Simulation summary

gaseous CClI3⁻, doublet, anion of: chlorotriiodomethane by ωB97X-D3(BJ) → largest I-C-I angle 110 degrees